DFT results

compound; theory; remark; distance to the closest Cu atom at the energetically most favorable site [angstrom]; elevation above the unadsorbed surface's outermost atom at the energetically lowest site [angstrom]; Bader charge at the most stable site [e]; size of the adatom's Hirshfeld spin moment at its lowest-energy binding site [μB]
a single Co adatom on Cu(100) with In in a quarter of its top layer; r²SCAN+rVV10; "the adatom is metastable, as it's lower once it enters or rearranges the surface; the added element's arrangement is assumed"; 2.36; 1.15; 0.13; 2.07